DFT results

DFT (LDA) gives ordered CdSiAs1.5P0.5 [C2, monoclinic] (remark: doubtful: it includes the strain energy of another functional's geometry) an energy of mixing from CdSiP2 and CdSiAs2 in the I-42d structure of 2.848 meV/atom.
r2SCAN+rVV10 predicts that a neutral Fe vacancy in Ra2FeTaO6 [Fm-3m] (40-atom cell) (remark: not the ground state; doubtful: the moment doesn't fit the electron count, so bands are partly filled on this k-mesh) has a net spin moment of the cell of 14.29 μB and a largest spin moment on one atom of 3.807 μB.